First-principles data

Formula, Space group, Theory, Result
Ba₂LaInS₅, Cmc2₁, r2SCAN+rVV10, Ba RMS displacement per axis at 0 K 0.040 Å; La RMS displacement per axis at 0 K 0.037 Å; In RMS displacement per axis at 0 K 0.045 Å; S RMS displacement per axis at 0 K 0.055 Å
Hf2CoSi2, P4/mbm, r2SCAN+SOC, magnetocrystalline anisotropy K -0.48 MJ/m³; magnetocrystalline anisotropy (MCA) -0.23 meV per magnetic atom